- SbNiF6 (R-3), under an applied pressure of 3 GPa: LDA (VWN) calculated band gap 0.00 eV